We ran PBEsol ΔSCF on r2SCAN+rVV10 geometries on a C atom (bonded to 3 H and C) of intact adsorbed HNEtMe on Ir(111)-(2×2) with 0.25 ML of O in fcc sites (coverage 0.98 per nm²) (remark: not checked against measurements; the hole is probably overscreened in this small cell) and found that its core-level C 1s binding-energy shift (relative to C bonded to 3 H and C in gaseous HNEtMe, after adding the adsorbate-free surface's work function) is 0.13 eV.
We ran r2SCAN ΔSCF on r2SCAN+rVV10 geometries on a surface Hf atom (bonded to 6 F, and to N of the adsorbate; 0.2 Å below the adsorbate-free surface's top heavy atom) beside intact adsorbed HfCp(NMe2)3 on monoclinic HfO2(-111) fluorinated to 18.3 F atoms/nm² (coverage 0.76 per nm²) (remark: its lab check passed, but had no case like this; the surface is metastable, as it has a lower form; a bond of the surface opens; less sure for a transition metal in a compound) and found that its initial-state contribution to the Hf 4f7/2 core-level shift relative to the substrate peak is 1.04 eV.
We ran RPBE on Re diffusion along the Σ11 (113)[1-10] symmetric tilt grain boundary in fcc Rh (remark: the same calculation in r2SCAN missed its lab check; not relaxed in its magnetic state) and found that its energy of the segregated solute minus that at its most stable site in bulk Rh is -0.01 eV.
When Al2SeTe2 quintuple layer of α-In2Se3 type (Te-Al-Se-Al-Te from the top) (in a form with sixfold metals and the middle anion centred (AbCaB), on its own relaxed lattice) is calculated with r2SCAN+rVV10 (remark: not checked against measurements), the ΔE_tot w.r.t. the polar polymorph is 526.74 meV per 5-atom cell.